compound, system, functional, "Bader atomic charge of the Ti atom taking part in the reaction, at the transition state [e]", "Bader atomic charge of the C atom taking part in the reaction, at the transition state [e]", "Bader atomic charge of the H atom taking part in the reaction, at the transition state [e]"
clean (100)-oriented TiN surface, "reaction Mo(cht)(CO)3 → C10H7MoO3* + H* (by C-H scission, on the surface's metal atoms; Mo(cht)(CO)3 = tricarbonyl(cycloheptatriene)molybdenum) at a full inhibitor layer of 3-hexyne (bound by hexyne → C6H9* + ½ H2; 2.8 per nm²), A = 1.78 nm² per cell", r2SCAN+rVV10, 1.89, -0.02, -0.35